First-principles data

At the RPBE on rescaled r2SCAN geometries level, a freestanding [2-1-10]-oriented nanowire, 0.74 nm in diameter, of rhenium (P6_3/mmc, hexagonal) (8-atom repeat unit, axial transport at 300 K) (remark: not checked against measurements; partly reconstructed from the ideal cut) shows a ballistic conductance G_b of 7.26 G₀, a specific ballistic conductance G_b/A of 1.30 ×10¹⁵ S/m², a ratio of ballistic conductance per cross-sectional area to that of the bulk of 1.18 and a conductivity relative to bulk at the same constant relaxation time of 1.12. According to PBEsol on rescaled r2SCAN geometries, a freestanding [110]-oriented nanowire, 0.8 nm in diameter, of AlOs (Pm-3m, cubic) (longitudinal transport at 300 K, one 16-atom Al8Os8 unit per period) (remark: not checked against measurements; partly reconstructed from the ideal cut; functionals differ widely on its moments; its moments gain little, and may vanish with more k-points) has a ballistic conductance G_b of 5.28 G₀, a specific ballistic conductance G_b/A of 0.806 ×10¹⁵ S/m², a ratio of ballistic conductance per cross-sectional area to that of the bulk of 0.588 and a conductivity relative to bulk at the same constant relaxation time of 0.281. According to PBEsol on rescaled r2SCAN geometries, a freestanding [001]-oriented nanowire, 0.59 nm in diameter, of zirconium disilicide (Cmcm, orthorhombic) (longitudinal transport at 300 K, one 6-atom Zr2Si4 unit per period) (remark: not checked against measurements) has a ballistic conductance at -0.2 eV relative to the Fermi level of 2.86 G₀, a ballistic conductance at -0.1 eV relative to the Fermi level of 3.52 G₀, a ballistic conductance at +0.1 eV relative to the Fermi level of 4.16 G₀ and a ballistic conductance at +0.2 eV relative to the Fermi level of 4.44 G₀. According to PBEsol + non-self-consistent spin-orbit coupling on rescaled r2SCAN geometries, a freestanding [001]-oriented nanowire, 0.58 nm in diameter, of hafnium disilicide (Cmcm, orthorhombic) (longitudinal transport at 300 K, one 6-atom Hf2Si4 unit per period) (remark: not checked against measurements) has a ballistic conductance at -0.2 eV relative to the Fermi level of 3.65 G₀, a ballistic conductance at -0.1 eV relative to the Fermi level of 4.36 G₀, a ballistic conductance at +0.1 eV relative to the Fermi level of 3.92 G₀ and a ballistic conductance at +0.2 eV relative to the Fermi level of 5.21 G₀. At the RPBE on rescaled r2SCAN geometries level, a freestanding [110]-oriented nanowire, 0.63 nm in diameter, of Al3Os2 (I4/mmm, tetragonal) (longitudinal transport at 300 K, one 10-atom Al6Os4 unit per period) (remark: not checked against measurements; functionals differ widely on its moments) shows a ballistic conductance G_b of 3.03 G₀, a specific ballistic conductance G_b/A of 0.737 ×10¹⁵ S/m², a ratio of ballistic conductance per cross-sectional area to that of the bulk of 1.32 and a conductivity relative to bulk at the same constant relaxation time of 1.04. According to PBEsol + non-self-consistent spin-orbit coupling on rescaled r2SCAN geometries, a free-standing 0.58 nm diameter [100] nanowire of PtAl2 (Fm-3m) (9 atoms per repeat, as Al6Pt3, 300 K, current along the wire) (remark: not checked against measurements; gapped, so only thermal carriers conduct and the value is very unsure) has a ballistic conductance G_b of 0.0055 G₀, a specific ballistic conductance G_b/A of 0.0016 ×10¹⁵ S/m², a ratio of ballistic conductance per cross-sectional area to that of the bulk of 0.0019 and a conductivity relative to bulk at the same constant relaxation time of 0.0004.